First-principles data

SnLi6 [#166]
functional: DFT (PBE)
magnetization M: 0.00 μB per atom

CoZrH3 [#63]
functional: r2SCAN+rVV10
highest magnetic moment on any atom: 1.16 Bohr magnetons
magnetization: 0.00 T
magnitude of the spin polarization at the Fermi level: 0.0 %
energy change from FM to the most stable non-FM ordering: -57 meV per magnetic atom

SbAs3TeS5 [#4]
functional: r2SCAN+D4
formation energy from the elements: -0.15 eV per atom

Y2ZnPbBi [P63/mmc]
functional: r2SCAN meta-GGA
cell volume per atom: 27.1 Å3/atom